Calculated properties

With rev-vdW-DF2, we obtain for CH3N(CH2)NH2(ads) on Mo(110) a closest C(ads)–Mo(surf) contact of 2.34 Å, a closest N(ads)–Mo(surf) contact of 2.24 Å, a largest C-N bond length inside the adsorbate of 1.50 Å and a d(N–N) in the adsorbate of 1.45 Å.